Relaxed structures from a DFT study of interstitial H near the interface of SiO2 on 4H-SiC(11-20)

They can include metastable forms and reference structures, such as a clean host or a free molecule. Learned potentials proposed many of the starting structures, and made any amorphous part.

A periodic cell (C80H5O57Si106, charge -1), relaxed in r2SCAN:
248
Lattice="10.6618 0 0 0 10.0772 0 0.455 0.5969 26.1351" pbc="T T T"
C 8.1 2.116 0.528
Si 2.789 0.162 0.628
C 2.798 2.082 0.614
C 4.543 7.077 0.65
C 6.411 9.52 0.615
Si 8.114 0.212 0.711
Si 4.565 5.186 0.712
C 10.039 7.221 0.734
Si 6.337 7.624 0.656
Si 0.999 2.634 0.768
Si 6.326 2.725 0.765
C 0.924 4.532 0.78
C 6.333 4.598 0.811
Si 9.914 5.353 0.782
C 1.071 9.513 0.754
Si 1.16 7.671 0.89
Si 9.012 2.729 2.14
Si 0.117 0.172 2.222
Si 5.444 0.151 2.16
Si 3.689 2.671 2.191
C 3.682 4.555 2.238
C 7.264 7.108 2.216
Si 3.715 7.713 2.245
Si 9.04 7.771 2.228
C 3.669 9.617 2.195
C 9.007 9.658 2.228
C 5.456 2.04 2.256
C 0.108 2.055 2.264
C 9.022 4.621 2.267
Si 1.908 5.164 2.285
Si 7.245 5.224 2.304
C 1.978 7.034 2.369
Si 2.8 0.167 3.749
C 2.793 2.06 3.745
C 8.13 2.088 3.723
C 6.355 9.616 3.723
Si 8.126 0.195 3.759
Si 1.01 2.68 3.793
Si 6.349 2.682 3.782
C 1.017 4.562 3.815
C 6.349 4.572 3.81
Si 4.578 5.2 3.779
Si 9.91 5.213 3.804
C 4.611 7.099 3.769
C 9.915 7.115 3.778
Si 1.036 7.72 3.821
Si 6.379 7.732 3.762
C 1.026 9.61 3.759
Si 0.137 0.167 5.307
Si 5.468 0.166 5.286
C 0.131 2.058 5.322
C 5.467 2.059 5.316
Si 3.688 2.682 5.295
Si 9.019 2.692 5.295
C 3.692 4.573 5.315
C 9.023 4.58 5.33
Si 1.917 5.202 5.337
Si 7.247 5.207 5.335
C 1.926 7.098 5.342
C 7.257 7.104 5.305
Si 3.704 7.723 5.306
Si 9.028 7.733 5.315
C 3.692 9.612 5.289
C 9.017 9.624 5.298
Si 2.807 0.166 6.837
Si 8.136 0.171 6.844
C 2.803 2.061 6.833
C 8.134 2.066 6.84
C 4.594 7.099 6.837
C 9.922 7.105 6.85
Si 6.368 7.726 6.844
C 1.029 9.614 6.844
C 6.36 9.614 6.829
Si 1.025 2.684 6.86
Si 6.357 2.685 6.857
C 1.032 4.573 6.868
C 6.363 4.575 6.866
Si 4.588 5.204 6.855
Si 9.918 5.208 6.864
Si 1.038 7.725 6.867
C 5.473 2.061 8.393
C 10.801 2.063 8.394
Si 3.695 2.683 8.378
Si 9.026 2.687 8.393
C 3.704 4.572 8.39
C 9.034 4.576 8.395
Si 1.928 5.204 8.405
Si 7.259 5.206 8.401
C 1.932 7.1 8.392
C 7.263 7.101 8.378
Si 3.708 7.722 8.376
Si 9.037 7.727 8.392
C 3.697 9.61 8.372
C 9.026 9.617 8.379
Si 5.474 10.243 8.38
Si 10.803 10.247 8.389
C 2.806 2.056 9.901
C 8.137 2.063 9.933
Si 1.028 2.685 9.941
Si 6.364 2.684 9.944
C 1.046 4.573 9.939
C 6.378 4.574 9.939
Si 4.602 5.201 9.932
Si 9.932 5.204 9.934
C 4.608 7.095 9.895
C 9.937 7.101 9.921
Si 1.047 7.726 9.93
Si 6.383 7.724 9.92
C 1.029 9.617 9.922
C 6.362 9.614 9.915
Si 2.807 10.24 9.917
Si 8.139 10.245 9.926
Si 3.696 2.678 11.436
C 1.948 7.1 11.449
C 7.298 7.101 11.446
Si 3.722 7.709 11.428
C 3.698 9.6 11.449
C 5.472 2.065 11.482
C 10.794 2.074 11.479
Si 9.023 2.685 11.49
C 3.719 4.56 11.466
C 9.055 4.574 11.466
Si 1.948 5.207 11.481
Si 7.279 5.203 11.479
Si 9.069 7.732 11.471
C 9.024 9.62 11.457
Si 5.464 10.25 11.458
Si 10.799 10.255 11.47
C 2.763 2.035 12.903
C 4.672 7.032 12.894
C 8.118 2.048 13.034
Si 1.036 2.717 13.024
Si 6.37 2.686 13.048
C 1.104 4.617 13.046
C 6.406 4.57 13.034
Si 4.625 5.154 13.02
Si 9.967 5.219 12.998
C 9.968 7.107 13.01
Si 1.087 7.741 13.003
Si 6.408 7.735 12.967
C 1.017 9.613 12.994
C 6.328 9.625 12.984
Si 2.779 10.234 12.983
Si 8.108 10.232 13.005
Si 3.589 2.594 14.435
Si 3.87 7.686 14.382
C 10.782 2.045 14.515
Si 9.046 2.713 14.526
C 9.064 4.604 14.508
Si 7.321 5.293 14.528
C 2.097 7.211 14.503
C 7.278 7.161 14.524
C 3.737 9.527 14.467
C 9.015 9.551 14.474
Si 10.721 10.235 14.501
C 5.378 2.039 14.553
C 3.753 4.494 14.607
Si 2.019 5.326 14.599
Si 9.046 7.695 14.554
Si 5.463 10.227 14.567
H 8.537 9.951 15.377
H 2.918 2.056 15.631
O 4.756 7.264 15.721
O 0.453 2.542 15.822
O 1.015 5.116 15.84
O 3.082 9.472 15.797
O 6.201 9.478 15.826
O 5.524 2.679 15.866
O 6.45 5.017 15.884
O 9.722 6.912 15.867
Si 1.8 8.4 15.938
O 0.591 9.475 15.854
O 8.667 2.257 16.038
Si 5.023 4.26 16.018
Si 10.057 5.285 15.957
Si 6.282 7.833 15.98
Si 9.889 2.74 17.182
O 9.695 4.424 17.252
O 1.689 7.565 17.301
O 4.413 4.532 17.476
O 6.824 7.557 17.484
H 1.349 2.214 17.591
O 0.561 2.294 18.137
O 8.866 2.347 18.454
Si 1.7 7.702 18.905
Si 7.006 8.26 18.945
Si 4.501 4.117 19.031
O 8.47 8.966 19.002
O 3.26 8.024 19.215
O 5.694 9.218 19.163
O 3.62 2.794 19.256
O 0.524 8.752 19.277
O 6.039 3.855 19.437
O 3.313 10.428 19.728
O 1.449 6.346 19.76
O 3.866 5.281 19.95
Si 4.233 9.119 19.878
Si 9.784 9.213 19.943
Si 9.233 2.143 19.983
O 7.024 7.209 20.167
O 9.839 0.684 20.32
Si 2.979 1.795 20.359
O 10.318 3.141 20.672
O 7.826 2.347 20.783
Si 6.832 3.601 20.829
Si 2.515 5.642 20.771
O 7.633 4.938 21.231
Si 1.13 2.863 21.255
O 1.826 4.341 21.413
O 9.675 8.451 21.364
O 4.493 8.711 21.425
Si 7.089 6.406 21.565
O 3.744 1.76 21.795
O 5.747 3.375 21.996
O 2.975 6.624 21.989
O 5.603 6.415 22.204
Si 4.341 7.41 22.37
Si 4.957 2.195 22.728
O 8.082 7.007 22.701
O 1.033 2.254 22.797
Si 8.963 8.355 22.796
O 5.888 0.918 22.991
O 7.974 9.576 23.145
Si 7.176 0.662 23.922
O 4.348 7.917 23.903
O 8.068 2.015 23.959
O 10.037 3.759 24.041
O 10.111 8.273 23.952
O 4.446 2.76 24.141
Si 0.855 3.114 24.144
O 2.204 4.03 24.356
O 7.591 4.558 24.432
Si 8.644 3.299 24.744
Si 3.601 3.652 25.152
Si 3.943 8.357 25.381
Si 10.294 8.971 25.391
O 6.461 10.461 25.385
O 4.316 5.074 25.532
Si 7.764 5.791 25.498
O 7.445 7.415 25.462
O 0.964 9.945 25.522
O 3.857 9.994 25.493
O 9.147 10.108 25.531
O 0.752 2.449 25.633
H 6.014 2.882 25.737
O 9.374 5.646 25.679
O 2.461 7.737 25.713
H 1.901 5.522 26.041

A periodic cell (C80H5O57Si106, net moment 1 μB), relaxed in r2SCAN:
248
Lattice="10.6618 0 0 0 10.0772 0 0.455 0.5969 26.1351" pbc="T T T"
C 8.084 2.127 0.531
Si 2.784 0.169 0.632
C 2.778 2.091 0.633
C 4.535 7.082 0.649
C 6.402 9.529 0.616
Si 8.104 0.223 0.713
Si 4.557 5.19 0.712
C 10.033 7.234 0.732
Si 6.328 7.633 0.655
Si 0.985 2.644 0.79
Si 6.311 2.736 0.771
C 0.915 4.542 0.787
C 6.323 4.607 0.819
Si 9.906 5.365 0.786
C 1.068 9.523 0.761
Si 1.156 7.679 0.89
Si 9.002 2.739 2.144
Si 0.111 0.18 2.227
Si 5.437 0.158 2.164
Si 3.679 2.678 2.2
C 3.674 4.562 2.239
C 7.259 7.116 2.214
Si 3.71 7.719 2.245
Si 9.035 7.781 2.228
C 3.666 9.623 2.197
C 9.001 9.667 2.228
C 5.446 2.047 2.26
C 0.095 2.062 2.275
C 9.015 4.63 2.269
Si 1.902 5.172 2.288
Si 7.238 5.234 2.307
C 1.973 7.041 2.368
Si 2.797 0.173 3.75
C 8.123 2.095 3.726
C 6.352 9.622 3.724
Si 8.121 0.202 3.759
C 2.787 2.065 3.752
Si 1.006 2.687 3.796
Si 6.343 2.689 3.784
C 1.013 4.568 3.818
C 6.345 4.579 3.813
Si 4.574 5.207 3.778
Si 9.907 5.22 3.804
C 4.608 7.105 3.768
C 9.912 7.122 3.776
Si 1.032 7.726 3.82
Si 6.375 7.739 3.759
C 1.023 9.615 3.761
Si 0.135 0.172 5.306
Si 5.466 0.171 5.285
C 0.128 2.062 5.322
C 5.465 2.064 5.318
Si 3.687 2.687 5.296
Si 9.018 2.698 5.293
C 3.691 4.577 5.316
C 9.021 4.584 5.33
Si 1.917 5.208 5.334
Si 7.245 5.212 5.332
C 1.926 7.102 5.34
C 7.256 7.109 5.302
Si 3.703 7.728 5.304
Si 9.027 7.739 5.311
C 3.692 9.616 5.29
C 9.016 9.63 5.297
Si 2.808 0.169 6.835
Si 8.136 0.175 6.839
C 2.805 2.063 6.836
C 8.135 2.069 6.841
C 4.595 7.102 6.835
C 9.923 7.108 6.846
Si 6.369 7.729 6.838
C 1.031 9.616 6.842
C 6.361 9.617 6.828
Si 1.028 2.688 6.85
Si 6.359 2.689 6.855
C 1.033 4.577 6.867
C 6.364 4.578 6.865
Si 4.589 5.207 6.851
Si 9.92 5.212 6.858
Si 1.039 7.729 6.862
C 5.478 2.063 8.395
C 10.806 2.063 8.382
Si 3.702 2.684 8.374
Si 9.03 2.69 8.386
C 3.707 4.573 8.39
C 9.038 4.578 8.392
Si 1.933 5.207 8.397
Si 7.262 5.208 8.394
C 1.936 7.101 8.389
C 7.265 7.103 8.373
Si 3.711 7.723 8.37
Si 9.04 7.73 8.382
C 3.702 9.611 8.372
C 9.029 9.62 8.377
Si 0.146 10.247 8.381
Si 5.477 10.245 8.375
C 2.82 2.054 9.904
C 8.142 2.065 9.934
Si 1.043 2.687 9.909
Si 6.37 2.685 9.939
C 1.054 4.575 9.936
C 6.382 4.574 9.935
Si 4.607 5.2 9.928
Si 9.939 5.207 9.921
C 4.611 7.093 9.893
C 9.942 7.103 9.913
Si 1.054 7.724 9.922
Si 6.385 7.725 9.908
C 1.038 9.613 9.918
C 6.367 9.614 9.914
Si 2.816 10.238 9.914
Si 8.143 10.247 9.917
C 10.803 2.068 11.431
Si 3.711 2.672 11.44
C 1.954 7.096 11.449
C 7.303 7.101 11.434
Si 3.73 7.705 11.424
C 5.496 2.062 11.493
Si 9.04 2.69 11.47
C 3.726 4.554 11.47
C 9.062 4.577 11.46
Si 1.959 5.206 11.475
Si 7.282 5.204 11.464
Si 9.072 7.735 11.451
C 3.706 9.597 11.452
C 9.03 9.624 11.452
Si 5.473 10.247 11.456
Si 10.809 10.248 11.454
C 2.765 2.026 12.915
Si 1.046 2.725 12.925
C 4.675 7.024 12.895
Si 6.409 7.733 12.947
C 1.106 4.61 13.045
C 6.414 4.564 13.025
Si 4.626 5.145 13.023
Si 9.979 5.233 12.973
C 9.974 7.114 12.992
Si 1.099 7.726 13.003
C 1.027 9.602 12.992
C 6.34 9.627 12.985
Si 2.791 10.221 12.986
Si 8.12 10.238 12.993
C 8.185 2.06 13.062
Si 6.401 2.682 13.056
Si 3.609 2.572 14.446
Si 3.872 7.662 14.39
C 10.893 2.005 14.491
Si 9.114 2.773 14.529
C 9.088 4.635 14.501
Si 7.323 5.295 14.497
C 2.092 7.179 14.524
C 7.286 7.154 14.492
Si 9.038 7.715 14.511
C 3.744 9.506 14.478
C 9.01 9.561 14.465
Si 10.727 10.184 14.497
C 5.416 2.025 14.556
C 3.755 4.472 14.628
Si 2.001 5.285 14.631
Si 5.476 10.206 14.576
H 8.53 9.937 15.377
O 0.982 2.464 15.494
H 3.052 1.962 15.665
O 4.771 7.233 15.72
O 9.735 6.991 15.84
O 3.091 9.443 15.81
O 6.217 9.442 15.835
O 5.563 2.669 15.867
O 6.481 4.996 15.862
O 0.956 5.081 15.873
Si 10.022 5.382 15.942
O 0.596 9.459 15.857
Si 5.048 4.248 16.019
Si 6.303 7.792 15.96
Si 1.804 8.381 15.953
O 8.675 2.381 16.061
O 9.479 4.653 17.278
O 1.663 7.565 17.329
Si 9.4 3.019 17.396
O 6.912 7.423 17.416
O 4.494 4.553 17.49
H 10.736 2.449 17.587
O 8.508 2.661 18.673
Si 1.732 7.755 18.929
Si 7.15 8.039 18.903
O 8.605 8.755 18.929
Si 4.559 4.194 19.057
O 3.304 8.034 19.185
O 5.867 8.998 19.169
O 3.756 2.841 19.305
O 0.624 8.876 19.317
O 6.085 4.01 19.544
O 3.75 10.439 19.571
O 1.428 6.43 19.817
Si 4.399 9.011 19.84
O 3.824 5.339 19.914
Si 9.819 9.234 19.902
O 9.647 0.736 20.074
Si 8.986 2.182 20.134
O 7.178 6.97 20.107
Si 3.204 1.682 20.252
O 1.601 1.837 20.303
O 10.088 3.176 20.784
Si 2.491 5.65 20.776
O 7.609 2.261 20.97
Si 6.721 3.615 20.983
Si 0.929 2.92 21.3
O 1.76 4.313 21.305
O 9.721 8.612 21.382
O 4.521 8.653 21.41
O 7.648 4.832 21.466
Si 7.161 6.354 21.603
O 3.653 1.692 21.802
O 5.533 3.414 22.036
O 3.004 6.556 22.029
O 5.66 6.424 22.202
Si 4.367 7.373 22.388
O 8.162 7.046 22.661
Si 4.847 2.156 22.762
O 0.982 2.306 22.811
Si 8.985 8.424 22.796
O 5.852 0.933 22.992
O 7.95 9.604 23.144
Si 7.145 0.686 23.927
O 4.355 7.912 23.905
O 10.125 8.32 23.948
O 8.037 2.041 23.956
O 10.009 3.783 24.056
O 4.336 2.679 24.181
Si 0.827 3.15 24.178
O 2.178 4.06 24.363
O 7.569 4.578 24.442
Si 8.616 3.316 24.759
Si 3.566 3.656 25.177
Si 3.937 8.362 25.383
Si 10.293 8.996 25.4
O 6.446 10.479 25.389
O 4.316 5.066 25.527
Si 7.753 5.806 25.511
O 7.433 7.427 25.456
O 0.96 9.967 25.531
O 3.849 9.999 25.493
O 9.139 10.128 25.529
O 0.735 2.465 25.649
H 5.997 2.899 25.738
O 9.362 5.66 25.685
O 2.452 7.746 25.709
H 1.893 5.531 26.048

A periodic cell (C80H5O57Si106, charge +1), relaxed in r2SCAN:
248
Lattice="10.6618 0 0 0 10.0772 0 0.455 0.5969 26.1351" pbc="T T T"
C 8.105 2.114 0.515
Si 2.81 0.16 0.617
C 2.84 2.084 0.569
C 6.423 9.52 0.624
Si 8.123 0.213 0.713
Si 4.577 5.197 0.722
C 4.559 7.084 0.66
C 10.053 7.224 0.737
Si 6.351 7.625 0.665
Si 1.034 2.641 0.775
Si 6.332 2.727 0.769
C 0.941 4.535 0.776
C 6.342 4.598 0.813
Si 9.927 5.353 0.782
C 1.09 9.518 0.751
Si 1.18 7.672 0.885
Si 9.028 2.732 2.135
Si 0.132 0.175 2.224
Si 5.452 0.152 2.167
Si 3.706 2.673 2.182
C 3.691 4.556 2.239
C 7.275 7.109 2.222
Si 9.051 7.773 2.234
C 3.678 9.621 2.193
C 9.02 9.661 2.226
C 5.468 2.04 2.257
C 0.128 2.059 2.261
C 9.033 4.623 2.265
Si 1.917 5.167 2.289
Si 7.254 5.225 2.308
Si 3.723 7.718 2.252
C 1.986 7.037 2.369
Si 2.804 0.17 3.748
C 2.799 2.063 3.736
C 8.14 2.091 3.718
C 6.362 9.618 3.727
Si 8.132 0.198 3.758
Si 1.018 2.684 3.796
Si 6.357 2.685 3.783
C 1.022 4.565 3.818
C 6.354 4.575 3.813
Si 4.582 5.202 3.783
Si 9.915 5.215 3.806
C 4.615 7.102 3.776
C 9.919 7.117 3.784
Si 1.04 7.722 3.824
Si 6.383 7.734 3.766
C 1.032 9.612 3.764
Si 0.137 0.17 5.309
Si 5.468 0.169 5.287
C 0.133 2.061 5.327
C 5.469 2.062 5.316
Si 3.69 2.686 5.291
Si 9.022 2.696 5.293
C 3.692 4.576 5.318
C 9.023 4.582 5.333
Si 1.917 5.205 5.34
Si 7.247 5.21 5.337
C 1.925 7.101 5.35
C 7.256 7.107 5.312
Si 3.703 7.727 5.31
Si 9.027 7.736 5.317
C 3.692 9.615 5.293
C 9.017 9.627 5.301
Si 2.802 0.169 6.837
Si 8.131 0.174 6.842
C 2.8 2.064 6.835
C 8.13 2.069 6.841
C 4.587 7.102 6.846
Si 6.362 7.73 6.845
C 6.355 9.618 6.835
Si 1.022 2.688 6.863
Si 6.353 2.689 6.856
C 1.026 4.576 6.875
C 6.357 4.578 6.87
Si 4.582 5.208 6.855
Si 9.914 5.212 6.864
C 9.916 7.108 6.858
Si 1.031 7.729 6.871
C 1.024 9.617 6.853
C 5.463 2.065 8.398
C 10.792 2.067 8.409
Si 3.685 2.687 8.376
Si 9.016 2.692 8.388
C 3.692 4.575 8.394
C 9.024 4.58 8.4
Si 1.918 5.208 8.407
Si 7.248 5.21 8.399
C 1.92 7.104 8.405
C 7.252 7.105 8.386
Si 3.697 7.726 8.378
Si 9.026 7.731 8.39
C 3.687 9.614 8.381
C 9.016 9.62 8.386
Si 5.463 10.247 8.379
Si 10.793 10.25 8.392
C 2.79 2.059 9.909
C 8.122 2.066 9.934
Si 1.017 2.691 9.95
Si 6.346 2.689 9.941
C 6.361 4.577 9.943
Si 4.585 5.205 9.928
Si 9.917 5.21 9.93
C 4.591 7.098 9.907
C 9.922 7.105 9.931
Si 1.032 7.73 9.936
Si 6.366 7.729 9.917
C 1.014 9.622 9.939
C 6.347 9.618 9.925
Si 2.793 10.243 9.919
Si 8.124 10.248 9.921
C 1.03 4.578 9.952
Si 3.671 2.68 11.437
Si 3.703 7.714 11.433
C 5.448 2.067 11.491
C 10.774 2.08 11.518
Si 9.005 2.693 11.469
C 3.696 4.562 11.468
C 9.033 4.58 11.473
Si 1.93 5.211 11.483
Si 7.255 5.209 11.472
C 1.928 7.104 11.471
C 7.278 7.105 11.452
Si 9.048 7.735 11.465
C 3.678 9.603 11.464
C 9.007 9.623 11.465
Si 5.443 10.252 11.46
Si 10.783 10.257 11.478
C 2.737 2.033 12.923
C 4.645 7.038 12.911
C 8.084 2.047 13.016
Si 6.326 2.69 13.046
C 6.378 4.572 13.034
Si 4.595 5.161 13.006
Si 9.948 5.229 12.984
C 9.949 7.112 13.021
Si 1.071 7.742 13.018
Si 6.38 7.74 12.958
C 0.999 9.618 13.021
C 6.304 9.631 13.001
Si 2.767 10.231 12.996
Si 8.081 10.225 12.993
Si 1.026 2.727 13.054
C 1.078 4.622 13.065
Si 3.568 2.594 14.443
Si 3.853 7.682 14.407
Si 8.973 2.726 14.453
C 9.034 4.607 14.519
Si 7.275 5.304 14.513
C 2.067 7.21 14.549
C 7.258 7.162 14.512
Si 9.011 7.71 14.533
C 3.719 9.524 14.495
C 8.987 9.563 14.479
Si 10.699 10.211 14.514
C 5.355 2.042 14.579
C 10.725 2.033 14.581
C 3.719 4.499 14.59
Si 1.991 5.328 14.607
Si 5.447 10.223 14.592
H 8.49 9.935 15.383
H 2.88 2.084 15.644
O 4.75 7.262 15.748
O 0.956 5.065 15.847
O 3.054 9.482 15.824
O 5.476 2.707 15.891
O 6.427 5.017 15.883
Si 10.018 5.35 15.93
O 9.69 6.947 15.88
O 0.56 9.493 15.893
O 6.198 9.466 15.852
O 8.496 2.33 16.031
O 0.4 2.425 16
Si 4.975 4.296 15.985
Si 6.286 7.817 15.977
Si 1.777 8.413 15.97
Si 9.758 2.873 16.88
O 9.637 4.439 17.271
O 4.299 4.646 17.401
O 6.928 7.472 17.436
O 1.626 7.62 17.365
H 10.791 1.507 18.355
O 9.992 2.071 18.367
Si 7.132 8.118 18.914
Si 4.491 4.339 18.961
Si 1.694 7.828 18.959
O 8.574 8.888 18.97
O 5.831 9.059 19.134
O 3.26 8.096 19.238
O 3.94 2.873 19.277
O 6.06 4.392 19.322
O 0.586 8.977 19.336
O 3.737 10.479 19.637
O 7.821 2.594 19.87
O 3.698 5.39 19.866
O 1.348 6.53 19.875
Si 4.394 9.047 19.869
Si 9.329 2.155 20.008
Si 9.786 9.187 20.012
Si 3.298 1.785 20.249
O 1.683 2.002 20.239
O 7.188 7.096 20.154
O 9.639 0.673 20.434
Si 6.865 3.737 20.552
O 10.176 3.226 20.811
Si 2.44 5.754 20.806
O 7.728 4.867 21.29
Si 1.029 2.992 21.356
O 1.756 4.42 21.396
O 9.702 8.416 21.403
O 4.602 8.654 21.418
O 5.892 3.113 21.642
Si 7.16 6.35 21.591
O 3.694 1.86 21.806
O 3.004 6.643 22.035
O 5.637 6.34 22.148
Si 4.41 7.377 22.397
Si 5.018 2.217 22.655
O 8.101 6.988 22.734
O 1.04 2.285 22.806
Si 8.965 8.348 22.845
O 5.861 0.906 23.009
O 7.964 9.577 23.124
Si 7.171 0.659 23.937
O 8.055 2.026 23.911
O 4.433 7.895 23.915
O 4.588 2.997 23.985
O 10.042 3.744 24.031
O 10.124 8.279 23.969
Si 0.865 3.127 24.187
O 2.234 4.012 24.332
O 7.6 4.563 24.426
Si 8.639 3.295 24.745
Si 3.66 3.682 25.113
Si 3.972 8.353 25.388
Si 10.303 8.981 25.413
O 6.47 10.471 25.394
O 4.317 5.115 25.531
Si 7.777 5.791 25.507
O 7.46 7.418 25.464
O 0.968 9.959 25.524
O 3.877 9.993 25.474
O 9.145 10.116 25.517
O 0.762 2.451 25.65
H 6.015 2.887 25.74
O 9.389 5.641 25.674
O 2.481 7.745 25.699
H 1.926 5.531 26.044

A periodic cell (C80H5O57Si106, charge +1), relaxed in r2SCAN:
248
Lattice="10.6618 0 0 0 10.0772 0 0.455 0.5969 26.1351" pbc="T T T"
C 8.092 2.13 0.508
Si 2.795 0.173 0.616
C 2.809 2.099 0.583
C 6.41 9.534 0.611
Si 8.11 0.227 0.706
Si 4.562 5.209 0.715
C 4.545 7.097 0.651
C 10.04 7.239 0.729
Si 6.338 7.639 0.655
C 1.077 9.533 0.748
Si 1.01 2.656 0.784
Si 6.317 2.742 0.764
C 0.924 4.549 0.77
C 6.327 4.613 0.805
Si 9.91 5.369 0.776
Si 1.167 7.687 0.88
Si 9.01 2.749 2.134
Si 0.118 0.188 2.222
Si 5.439 0.167 2.158
C 5.452 2.055 2.249
Si 3.689 2.689 2.186
C 3.676 4.572 2.231
C 7.262 7.125 2.21
Si 3.711 7.732 2.246
Si 9.038 7.788 2.228
C 3.666 9.636 2.186
C 9.006 9.676 2.216
C 0.107 2.073 2.262
C 9.018 4.639 2.257
Si 1.903 5.182 2.285
Si 7.24 5.241 2.302
C 1.974 7.052 2.361
Si 2.793 0.186 3.744
C 2.785 2.078 3.733
C 8.124 2.106 3.71
C 6.349 9.634 3.715
Si 8.119 0.213 3.751
Si 1.004 2.7 3.795
Si 6.343 2.701 3.778
C 1.009 4.581 3.81
C 6.341 4.59 3.804
Si 4.57 5.219 3.777
Si 9.902 5.232 3.799
C 4.604 7.118 3.767
C 9.907 7.133 3.773
Si 1.028 7.738 3.818
Si 6.371 7.75 3.758
C 1.02 9.627 3.757
Si 0.126 0.186 5.304
Si 5.457 0.185 5.279
C 0.121 2.077 5.321
C 5.456 2.078 5.307
Si 3.678 2.702 5.288
Si 9.01 2.712 5.286
C 3.68 4.592 5.31
C 9.011 4.599 5.322
Si 1.906 5.222 5.334
Si 7.235 5.227 5.329
C 1.915 7.117 5.34
C 7.246 7.123 5.3
Si 3.692 7.743 5.303
Si 9.016 7.753 5.309
C 3.682 9.631 5.284
C 9.006 9.644 5.29
Si 2.792 0.186 6.831
Si 8.121 0.192 6.833
C 2.789 2.08 6.828
C 8.12 2.085 6.829
Si 6.343 2.705 6.849
Si 4.573 5.224 6.848
C 4.578 7.119 6.835
C 9.907 7.125 6.845
Si 6.353 7.746 6.836
C 1.014 9.634 6.844
C 6.345 9.634 6.824
Si 1.012 2.705 6.859
C 1.016 4.593 6.865
C 6.347 4.594 6.858
Si 9.904 5.229 6.854
Si 1.022 7.746 6.863
Si 10.785 0.191 8.386
C 5.453 2.082 8.387
C 10.782 2.084 8.401
Si 3.675 2.704 8.37
Si 9.007 2.709 8.377
C 3.684 4.592 8.384
C 9.015 4.597 8.385
Si 1.91 5.226 8.399
Si 7.24 5.227 8.389
C 1.913 7.122 8.393
C 7.244 7.122 8.373
Si 3.689 7.743 8.37
Si 9.018 7.749 8.38
C 3.679 9.632 8.371
C 9.008 9.637 8.373
Si 5.455 10.264 8.371
C 2.782 2.077 9.9
C 8.114 2.084 9.916
Si 1.008 2.709 9.946
Si 6.338 2.706 9.931
C 1.024 4.596 9.939
C 6.354 4.595 9.929
Si 4.579 5.222 9.92
Si 9.911 5.229 9.915
C 4.585 7.116 9.896
C 9.917 7.123 9.914
Si 1.026 7.749 9.926
Si 6.36 7.747 9.907
C 1.007 9.64 9.929
C 6.34 9.636 9.913
Si 2.785 10.261 9.912
Si 8.117 10.266 9.911
Si 3.662 2.698 11.431
C 7.275 7.123 11.437
Si 3.699 7.732 11.424
C 9.002 9.641 11.45
C 5.438 2.085 11.477
C 10.768 2.1 11.511
Si 8.998 2.711 11.451
C 3.691 4.581 11.458
C 9.029 4.599 11.45
Si 1.925 5.229 11.473
Si 7.252 5.226 11.457
C 1.924 7.123 11.456
Si 9.045 7.755 11.45
C 3.672 9.622 11.454
Si 5.437 10.27 11.451
Si 10.777 10.278 11.472
C 2.729 2.053 12.915
C 4.645 7.055 12.899
Si 6.379 7.759 12.945
C 8.076 2.067 12.982
Si 6.324 2.707 13.031
C 1.076 4.641 13.049
C 6.373 4.59 13.017
Si 4.593 5.179 12.997
Si 9.947 5.252 12.961
C 9.949 7.134 12.998
Si 1.068 7.763 13.004
C 0.993 9.64 13.014
C 6.3 9.649 12.987
Si 8.079 10.247 12.98
Si 2.761 10.251 12.988
Si 1.012 2.745 13.062
Si 3.561 2.611 14.436
Si 8.962 2.754 14.422
Si 3.856 7.697 14.398
C 9.034 4.633 14.472
Si 7.284 5.322 14.488
C 2.07 7.224 14.529
C 7.26 7.181 14.494
Si 9.017 7.726 14.518
C 3.718 9.539 14.484
C 8.982 9.58 14.466
Si 10.69 10.238 14.513
C 5.35 2.057 14.564
C 10.705 2.056 14.59
C 3.72 4.517 14.588
Si 1.985 5.343 14.596
Si 5.446 10.24 14.578
H 8.485 9.955 15.368
H 2.864 2.103 15.635
O 4.759 7.28 15.742
O 0.956 5.074 15.832
O 3.053 9.494 15.814
O 6.196 9.486 15.842
O 8.409 2.374 15.942
O 5.468 2.712 15.88
O 6.437 5.03 15.861
Si 10.01 5.341 15.904
O 9.698 6.952 15.851
Si 1.775 8.425 15.942
O 0.553 9.488 15.875
O 0.303 2.449 16.011
Si 4.992 4.304 15.968
Si 6.298 7.839 15.958
Si 9.631 2.849 16.915
O 9.579 4.462 17.218
O 1.648 7.615 17.336
O 4.37 4.624 17.422
O 6.964 7.508 17.419
O 9.577 2.108 18.327
Si 1.783 7.777 18.919
Si 7.212 8.115 18.901
Si 4.585 4.29 18.964
O 8.648 8.901 18.984
O 3.354 8.068 19.169
O 5.923 9.063 19.182
O 3.809 2.916 19.314
O 6.147 4.128 19.317
O 0.712 8.92 19.398
O 3.804 10.457 19.593
O 1.486 6.447 19.81
Si 4.462 9.01 19.846
Si 9.31 2.121 19.9
O 3.91 5.407 19.897
Si 9.883 9.197 19.995
H 1.111 1.06 20.132
O 7.254 7.047 20.11
Si 3.405 1.731 20.265
O 1.692 1.838 20.303
O 7.788 2.354 20.318
O 9.915 0.702 20.386
O 10.216 3.237 20.662
Si 6.868 3.634 20.681
Si 2.579 5.706 20.755
O 1.914 4.304 21.248
O 7.723 4.833 21.313
Si 0.974 3.031 21.35
O 9.743 8.455 21.399
O 4.572 8.653 21.411
Si 7.203 6.34 21.569
O 5.745 3.241 21.746
O 3.691 1.777 21.828
O 3.049 6.579 22.031
O 5.689 6.386 22.146
Si 4.43 7.372 22.399
Si 4.99 2.205 22.712
O 8.158 6.984 22.697
O 1.003 2.331 22.788
Si 8.991 8.36 22.828
O 5.894 0.922 22.982
O 7.975 9.577 23.11
Si 7.194 0.663 23.928
O 8.064 2.039 23.906
O 4.417 7.906 23.909
O 10.024 3.773 24.022
O 10.136 8.295 23.964
O 4.508 2.906 24.053
Si 0.841 3.159 24.195
O 2.213 4.034 24.32
O 7.583 4.577 24.419
Si 8.624 3.313 24.747
Si 3.62 3.689 25.142
O 7.443 7.431 25.448
Si 3.958 8.369 25.384
Si 10.293 8.998 25.41
O 6.466 10.481 25.374
O 4.306 5.117 25.521
Si 7.76 5.806 25.501
O 0.953 9.981 25.52
O 3.864 10.01 25.467
O 9.13 10.129 25.504
O 0.744 2.47 25.646
H 6.005 2.901 25.732
O 9.373 5.656 25.666
O 2.466 7.763 25.69
H 1.909 5.545 26.038
